DFT results

| crystal | space group | case | method | remark | result |
|---|---|---|---|---|---|
| monoclinic Ir3Ba2O8 | C2/m, monoclinic | - | r²SCAN+rVV10 | the magnetic order is undecided | largest atomic magnetic moment 0.30 μB; magnetic polarization J 0.06 T |
| Zn2SiO4 phase II | - | - | HSE06 (on a learned potential's structures, which DFT didn't relax again where its forces were small, with any size correction from that potential's own relaxations, and in HSE06's lattice) | - | HSE06 migration barrier of interstitial H along the lowest-energy path 0.669 eV |
| orthorhombic Mo5W3 | Pmm2, orthorhombic | - | r2SCAN meta-GGA | - | B0 290 GPa |
| orthorhombic WAl20Y11O48 | F222, orthorhombic | - | r2SCAN meta-GGA | - | density 4.78 g/cc; energy above the lowest-energy combination of other phases 42 meV per atom; E_coh 6.74 eV/atom |
| orthorhombic TiZnCu2Se4 | Pmn2_1, orthorhombic | neutral Cu vacancy (VCu), Cu-rich limit | r2SCAN meta-GGA | - | E_f 0.59 eV |
| tetragonal MnCd4TeSe4 | I-4, tetragonal | - | r²SCAN+rVV10 | - | largest atomic magnetic moment 4.30 μB; magnetic polarization J 0.00 T; energy of the lowest non-ferromagnetic order relative to the ferromagnetic state -4 meV per magnetic atom |
| orthorhombic AlZnAsSe (012) surface | Pmm2, orthorhombic | - | r2SCAN meta-GGA | may be polar | E_surf 0.77 J/m² |
| Co7SnSi16 | Fm-3m | (110) surface, no spin | r2SCAN meta-GGA | - | E_surf 1.46 J/m² |